First-principles data

Within r2SCAN, ScAgGa2 (space group Pnma, no. 62) is found to have a product of resistivity and electron mean free path along the least favourable axis of 168 ×10⁻¹⁶ Ω m². CaLa3Ag2 (space group Pmc21) was studied in r2SCAN, where its product of resistivity and electron mean free path along the least favourable axis equals 42.2 ×10⁻¹⁶ Ω m². Within r2SCAN, Sc8Co2Ag (space group Imm2, no. 44) is found to have a product of resistivity and electron mean free path along the least favourable axis of 106 ×10⁻¹⁶ Ω m². Within r2SCAN, MgAg2Zn2 (space group C2/m) is found to have a product of resistivity and electron mean free path along the least favourable axis of 12.8 ×10⁻¹⁶ Ω m². Mg2IrPt9 (space group P4/mmm, no. 123) was studied in r2SCAN, where its product of resistivity and electron mean free path along the least favourable axis equals 22.5 ×10⁻¹⁶ Ω m² and its current spin polarisation P equals 0.0 %. PaCo2SiC (space group Cmcm, no. 63) was studied in r2SCAN, where its product of resistivity and electron mean free path along the least favourable axis equals 31.2 ×10⁻¹⁶ Ω m². Ba2Zn2Al (space group C2/m, no. 12) was studied in r2SCAN, where its product of resistivity and electron mean free path along the least favourable axis equals 53.8 ×10⁻¹⁶ Ω m². NbW4Mo3 (space group Pmmm, no. 47) was studied in r2SCAN, where its product of resistivity and electron mean free path along the least favourable axis equals 9.02 ×10⁻¹⁶ Ω m².